Computed values

orthorhombic Y4CoPt3 (Pmm2) by r2SCAN → ΔEf -1.0 eV/atom
trigonal ordered Sr0.5Ca0.5Si2 (P-3m1) by r2SCAN → ΔEf -0.4 eV/atom
NaLiGe4O9 (Pca21) by r2SCAN → ΔEf -1.9 eV/atom
Ag2MnTe3 (C2/c) by r²SCAN+rVV10 → ΔEf -0.2 eV/atom